Computed values

Q: What does DFT-r2SCAN give for a C dangling bond (backed by three Si) with added F near the interface of SiO2 on the polar faces of 4H-SiC (model 2) (0.9 Å into the 4H-SiC from interface 2, the C face, (000-1), of 4H-SiC against SiO2) (remark: one site in one model; the site was built around H, so may be tight; a lower structure may be missing; not checked against measurements)?
A: The Eb (positive = bound) vs. F_i at 7.2 Å depth in 4H-SiC, EF = E_VBM of 4H-SiC is 3.84 eV, the fluorine binding energy (> 0 if bound) relative to the interstitial 7.2 Å within 4H-SiC, EF at mid-gap of 4H-SiC is 3.60 eV and the binding energy (positive if bound) relative to interstitial F 7.2 Å into the 4H-SiC, Fermi level at the CBM of 4H-SiC is 1.01 eV.